Within r2SCAN+U, KCr₂O₄ (P2/m) is found to have a formation energy of -2.2 eV atom⁻¹.

Ca2RhAs2 (C2/m) was studied in r²SCAN, where its formation energy equals -1.1 eV atom⁻¹.

CdIBr₂ (P-1) was studied in r2SCAN+rVV10, where its formation energy equals -0.7 eV atom⁻¹.

RbNaNpBr₆ (P-31c) was studied in r2SCAN+rVV10, where its formation energy equals -1.8 eV atom⁻¹.

Within r²SCAN, La₁₂SnSi₅ (Immm) is found to have a formation energy of -0.6 eV atom⁻¹.

Within r2SCAN+rVV10, Ag₃Sn₄Te₈ (C2/m) is found to have a formation energy of -0.2 eV atom⁻¹.

SrLa12Co6 (Im-3) was studied in r²SCAN, where its formation energy equals 0.0 eV atom⁻¹.

Within r2SCAN+rVV10, Nb₂NiSe₂S₄ (C2/m) is found to have a formation energy of -0.9 eV atom⁻¹.